Calculated properties

At the PBEsol level, the (101) surface of Y3Pd2Al (space group P4/mmm) (9.9 Å film) shows a specific surface energy of 1.5 J/m².